Computed values

1. dried a-SiO$_{2}$ with strained, exposed Si sites and 1.4 free OH/nm², reaction Hf(NEtMe)4 → Hf(NEtMe)3* + NEtMe* (with further changes of bonds, opening one of the surface's Si-O bonds; Hf(NEtMe)4 = tetrakis(ethylmethylamido)hafnium), 1.45 nm² cell, gas at 10 Pa: transition-state theory on HSE06-D3(BJ)//r2SCAN+rVV10 (remark: r2SCAN+rVV10 missed its lab check on sticking probabilities; a higher saddle may lie on the way; an upper limit; no saddle was found; one patch of a glass that a learned potential made; the slab has a lower form) log10 of the reaction probability at 250 °C 0.0
2. Si(100)-(2×1) surface with every surface dimer terminated by one H per atom, etch step (*Ge)(*Si)(*SiH)SiH + H2O2(g) → (*Ge)(*SiH)SiH(OH) + *Si(OH) (H2O2 breaking the Si-Si back bond; Ge in place of one of the site's Si neighbours), 1.18 nm² cell: r2SCAN+rVV10 length of the new Si-O bond in the product (shorter of two) 1.68 Å, length of the new Si-O bond in the product (longer of two) 1.71 Å
3. heavily doped Si (Fd-3m) with B substituting for 1.56% of the host atoms (7.7×10²⁰ cm⁻³), periodic array of neutral dopants, at the undoped r2SCAN lattice: r2SCAN meta-GGA (remark: not checked against measurements) computed E$_{g}$(strained) − E$_{g}$(unstrained) for the dopant-induced lattice strain alone -0.023 eV
4. formation of Ta(N(CH$_{3}$)$_{2}$)Cl$_{4}$ and Al(N(CH$_{3}$)$_{2}$)2Cl from TaCl$_{5}$ and Al(N(CH$_{3}$)$_{2}$)3 via gas-phase ligand exchange: PBE0-D3(BJ)//ωB97X-D3(BJ) (remark: not checked against measurements; a lower saddle may exist) 298 K enthalpy of the transition structure for elementary step 2 of 2 on the singlet PES relative to infinitely separated reactants -72.9 kJ/mol
5. isolated neutral Ne–La diatomic system, lowest electronic state found: scalar-relativistic r2SCAN energy of the next electron configuration found above the lowest at 2 Å separation 0.07 eV, energy of the next electron configuration found above the lowest at 2.2 Å separation 0.04 eV, energy of the next electron configuration found above the lowest at 2.4 Å separation 0.02 eV, energy of the next electron configuration found above the lowest at 2.8 Å separation 0.01 eV, energy of the next electron configuration found above the lowest at 3 Å separation 0.02 eV
6. gaseous TaEt: ωB97M-V//PBE0-D3(BJ) energy of the quintet relative to the triplet 44.3 kJ/mol, energy of the broken-symmetry singlet relative to the triplet 30.7 kJ/mol
7. oxygen interstitial in the asymmetric 61.9° (1 -5 5)/(-7 -1 1) coincidence boundary (Σ17) of bcc molybdenum, site ranked 32 of 60 from the most stable by a learned potential, 0.71 solute atoms per nm²: DFT (PBEsol) (remark: not checked against measurements) solute energy relative to that at its most favourable site in bulk Mo (negative values indicate a segregation tendency) -1.15 eV
8. wurtzite Al0.67Sc0.33N with Y on 2.08% of the cation sites, stress-free, one quasi-random Al31Sc16YN48 cell, single domain: r2SCAN meta-GGA (remark: not checked against measurements) e$_{33}$ 2.45 C m⁻², e$_{31}$ -0.70 C m⁻², e$_{15}$ -0.24 C m⁻², piezoelectric modulus e$_{31}$,f of a laterally clamped film -2.25 C m⁻²